Calculated properties

When an Al atom (bonded to 1 H at 1.63 Å and 3 O at 1.71 to 1.74 Å; bonded to the added H; 2.3 Å into the amorphous Al2O3 from the interface) at an O vacancy with added 2 H (charge 0; 2.2 Å into the amorphous Al2O3 from the interface) in a stack of amorphous Al2O3 film on amorphous SiO2 is calculated with HSE06 (remark: one small model of the interface), the ground-state intrinsic atomic orbital charge q_IAO of Al is 1.24 e.

We ran HSE06 on an Al atom (bonded to 3 N at 1.87 to 1.90 Å; 1.9 Å from the defect's centre; 6.2 Å into the Al0.25Ga0.75N from the interface at the N face (000-1) of GaN) at an N vacancy (charge 0; spin moment 1 μB; 6.1 Å into the Al0.25Ga0.75N from the interface at the Ga face (0001) of GaN) in a stack of pseudomorphic Al0.25Ga0.75N on GaN(0001) (remark: one small model of the interface; the alloy is an ordered stand-in) and found that its ground-state intrinsic atomic orbital charge q_IAO of Al is 0.92 e.